Calculated properties

According to HISS, a Ga vacancy near the interface of SiO2 on the polar faces of Al0.25Ga0.75N (3.9 Å into the Al0.25Ga0.75N from interface 2, the N face, (000-1), of Al0.25Ga0.75N against SiO2, at a site bonded to 4 N) (remark: one site in one model; a metastable level in HSE06; the defect moves or rebonds away from this site; a broken-symmetry spin state; the same calculation in HSE06 missed its lab check) has a (+2/+1) charge transition level above the VBM of Al₀.₂₅Ga₀.₇₅N of 1.81 eV.